DFT results

Task: estimate the DFT (LDA) result for LaCuSn (P63/mmc, No. 194).
Answer: G 45 GPa and Young's modulus 115 GPa